First-principles data

With optPBE-vdW, we obtain for Bi incorporated on the Se sublattice in CdGa4Sb4Se (space group Cm, No. 8) (1 out of 4) a theoretical gap between the highest occupied and lowest unoccupied levels of 0.000 eV.